{"compound": "9R-BaSiO3", "method": "DFT-PBEsol", "calculated electronic band gap [eV]": 3.49}
{"compound": "TiHf4NbC6", "space_group": "P3m1", "system": "substitutional nitrogen impurity at the carbon site (site 1 of 6), 1 in 24", "method": "DFT-HSE06", "remark": "doubtful: it includes the strain energy of another functional's geometry", "energy of substitution [eV]": -2.24}
{"compound": "SrAuSi", "space_group": "P-6m2", "system": "substitutional tin impurity at the silicon site, 1 in 8", "method": "MACE-MPA-0 (machine-learned potential)", "energy of substitution [eV]": -0.11}
{"compound": "Sc2CF2", "system": "neutral F vacancy in a sheet, 35-atom cell", "method": "DFT-PBEsol", "remark": "doubtful", "work function [eV]": 3.49}
{"compound": "LaRhIn2", "space_group": "Cmcm", "system": "Ru substituting for Rh, 1 in 8", "method": "PET-OMat-S (machine-learned potential)", "energy of substitution [eV]": 1.07}
{"compound": "BaCa2ZnSe4", "space_group": "Cmcm", "system": "Lu substituting for Ba, 25% Lu", "method": "DFT-PBEsol", "remark": "doubtful", "total spin magnetic moment of the cell [Bohr magnetons]": 0.102, "maximum local spin moment [Bohr magnetons]": 0.007}
{"compound": "Pd2ZnIn2", "space_group": "P4/mbm", "method": "optPBE-vdW", "electronic density of states near the Fermi level (within about 0.2 eV) [states/eV per atom]": 0.252}
{"compound": "MgAl2Se4", "space_group": "I-4", "method": "DFT-PBEsol", "calculated largest eigenvalue gap in the neighborhood of the Fermi level [eV]": 2.637, "calculated energy of the lowest unoccupied state relative to the highest occupied state [eV]": 2.637}